{"formula": "GeBi2Se4", "sg": "R-3m", "case": "at a pressure of 0.5 GPa", "xc": "HSE06", "computed smallest direct gap [eV]": 0.815}
{"formula": "Ag2HgSiSTe3", "sg": "Cm", "xc": "HSE06", "computed band gap [eV]": 1.1}
{"formula": "Y3ScO", "sg": "Pm-3m", "xc": "WC", "energy of formation [eV/atom]": -1.2}
{"formula": "Ti3Cu", "sg": "Pm-3n", "case": "on the lattice of Ti3Au", "xc": "HSE06", "computed band gap [eV]": 0.0}